Calculated properties

Task: estimate the RPBE//r2SCAN+rVV10 result for the reaction N-H* + SiCl4 → N-SiCl3* + HCl (first ligand exchange) on NH2- and H-covered AlN(10-10), each outermost Al bearing one NH2 and each outermost N one H (0.93 nm² cell) (remark: not checked against measurements).
Answer: E_ads of the unreacted molecule (negative = bound) 0.59 eV, E(separated products) − E(separated reactants) 0.59 eV, pre-desorption reaction energy, from separated reactants to adsorbed products 0.56 eV and energy required to desorb the gaseous product 0.03 eV

Q: What does ωB97M-V//r2SCAN+rVV10 give for the reaction Zr(SCH3)2* + 2 F* → Zr vacancy + ZrF2(SCH3)2(g) at a top Zr atom (originally bonded to 6 F; already out on the surface, 6.4 Å from its lattice site) on fluorinated monoclinic ZrO2(-111) surface at a F coverage of 18.0 nm⁻² (in a rebuilt form of the surface, 1.33 nm² cell) (remark: not checked against measurements; a state may be metastable; includes a rearrangement of the surface; the surface has many rebuilt forms, and lower ones may exist; the surface is metastable, as it has a lower form)?
A: The desorption energy (E_des) of the etch product is 3.65 eV.

Task: estimate the RPBE at r2SCAN's lattice result for a pair made of a Sn dopant on a Ge site and an interstitial F atom (Sn(Ge)–F(i)) in zinc-blende SiGe (space group #216) (an ordered alloy, charge +1, C1 but nearly Cs symmetry) (remark: the defect has a further local mode, which wasn't calculated).
Answer: bond length r(F–Si) at the defect centre (64-site cell, one-point Brillouin-zone sampling) 1.702 Å

Q: What does r2SCAN give for interstitial O in the near-interface region of the Al2O3/Al0.25Ga0.75N(0001) system (5.4 Å into the Al0.25Ga0.75N from interface 2, the N face, (000-1), of Al0.25Ga0.75N against Al2O3, bonded to 2 Al + 2 Ga at charge +2, bonded to 2 Al + 1 N at charge 0, Fermi level at the VBM of Al0.25Ga0.75N, against O2 molecules) (remark: one site in one model; not checked against measurements)?
A: The E_f (q = 0) is 0.91 eV.

Task: estimate the rev-vdW-DF2 result for the elementary step O3* ⟶ O2* + O* on a Ru(10-15) surface precovered with trimethylenemethane, C(CH2)3, at 2.2 nm⁻² (1.35 nm² cell, tmm: trimethylenemethane) (remark: this method missed its lab check on clean surfaces' barriers; the layer has a lower arrangement that the search missed; the layer rearranges into a higher form than its reference, and a lower one may exist; the search may have missed a lower arrangement of the layer; the barrier may be far too high, as the top wasn't joined to the reactant; any barrier to entering the layer is left out; no saddle, as the path falls straight to the products; further bonds break past the saddle).
Answer: Ea,app along the proposed path (gas-phase reactant as reference) -3.64 eV

Task: estimate the r2SCAN with semicore states result for a Ga atom (bonded to 4 O at 1.79 to 1.99 Å) in amorphous Ga-Zn oxide (Ga:Zn = 1:2) (defect-free, quenched sample 6) (remark: such values missed their lab check; a learned potential made the glass).
Answer: C_Q (e²qQ/h) of ⁷¹Ga 30.8 MHz

Q: What does r2SCAN give for an interstitial P atom (P(i)) in CoSi (cobalt monosilicide) (space group #198) (P takes a site of Si and pushes that atom out, under 1 bar each of PH3 and H2, if no compound forms) (remark: not checked against measurements)?
A: The log₁₀ ceq (dissolved P atoms per host atom, T = 100 °C) is -78.4, the log₁₀ ceq (dissolved P atoms per host atom, T = 400 °C) is -43.1 and the log₁₀ ceq (dissolved P atoms per host atom, T = 800 °C) is -26.6.

Task: estimate the transition-state theory with Eckart tunneling on CCSD(T)//ωB97X-D3(BJ) result for the gas-phase oxidative addition Rh(MeCp) + CH3OH → RhH(CH3O)(MeCp) (remark: the same calculation in ωB97M-V missed its lab check on rates; needs a change of spin, so may be far slower; another path, which needs no crossing of spins, may set the rate; may be far slower at low pressure; its basis overbinds saddles with such heavy atoms, so the barrier is probably too low).
Answer: log10 of the high-pressure-limit rate constant (cm³ molecule⁻¹ s⁻¹) for the singlet pathway at 100 °C -11.7, log10 of the high-pressure-limit rate constant (cm³ molecule⁻¹ s⁻¹) for the singlet pathway at 200 °C -12.5, log10 of the high-pressure-limit rate constant (cm³ molecule⁻¹ s⁻¹) for the singlet pathway at 300 °C -13.0 and log10 of the high-pressure-limit rate constant (cm³ molecule⁻¹ s⁻¹) for the singlet pathway at 400 °C -13.3